Simulation summary

1. Ga2SbB2As5 (Imm2): DFT (PBEsol) DOS near E_F (about ±0.2 eV) 0.119 states/eV per atom
2. tetragonal BiTi2Hf2Sb (I4mm, no. 107): DFT (r2SCAN) DOS near E_F (about ±0.2 eV) 0.587 states/eV per atom